aqueous-phase reaction between H3PO4 and Ge(OH)(GeH3)3 giving P(O)(OH)2(OGe(GeH3)3) and H2O, undissociated solutes at 1 mol L⁻¹ in pure water, no explicit solvent molecules | PBE0-D3(BJ)/SMD//B3LYP-D4 (remark: checked against only a few measurements) | Gibbs energy of reaction at 25 °C -16.4 kJ/mol